We ran PBE0 on Zr2Hf2S7Se in Cm and found that its calculated minimum direct energy gap is 1.901 eV.